Simulation summary

* monoclinic RbCu3S2 in #12: HSE06 hybrid DFT lowest optical phonon at the zone centre (negative if imaginary) 37.77 cm⁻¹